DFT results

* ScFe₄Sb₁₂ (space group Im3̄, cubic): DFT-r2SCAN max. NQR freq. (Sb) 69.1 MHz
* Rb₂CuInCl₆ (space group Fm3̄m, cubic): r²SCAN+rVV10 max. NQR freq. (Cl) 14.1 MHz
* Cs2NaLuI6 (space group Fm-3m): r²SCAN+rVV10 max. NQR freq. (I) 81.2 MHz
* Ba₂RhTiO₆ (space group Fm3̄m, cubic): DFT-r2SCAN max. NQR freq. (O) 1.74 MHz
* Tl4CaMn3F12 (space group Im-3m): r²SCAN+U max. NQR freq. (Mn) 4.80 MHz
* Rb2KIrH6 (space group Fm-3m): DFT-r2SCAN max. NQR freq. (H) 0.070 MHz
* YFe₄Sb₁₂ (space group Im3̄, cubic): DFT-r2SCAN max. NQR freq. (Sb) 67.3 MHz
* Cs₂CaCdCl₆ (space group Fm3̄m, cubic): r²SCAN+rVV10 max. NQR freq. (Cl) 7.57 MHz
* A-site-ordered perovskite YCu₃Mn₄O₁₂: r²SCAN+U max. NQR freq. (O) 1.37 MHz
* Fr₂NaScBr₆ (space group Fm3̄m, cubic): r²SCAN+rVV10 max. NQR freq. (Br) 48.6 MHz
* Fr₂RbTlCl₆ (space group Fm3̄m, cubic): r²SCAN+rVV10 max. NQR freq. (Cl) 11.7 MHz
* Ag₃HfS₄ (space group P4̄3m, cubic): r²SCAN+rVV10 max. NQR freq. (S) 7.59 MHz
* Ba₂CeFeO₆ (space group Fm3̄m, cubic): r²SCAN+U max. NQR freq. (O) 1.11 MHz
* Cs₂AgGdBr₆ (space group Fm3̄m, cubic): r²SCAN+rVV10 max. NQR freq. (Br) 45.5 MHz
* LiBaScBr₆ (space group P3̄1c, trigonal): r²SCAN+rVV10 max. NQR freq. (Br) 45.0 MHz
* Cs2MnVBr6 (space group Fm-3m): r²SCAN+U+rVV10 max. NQR freq. (Br) 87.3 MHz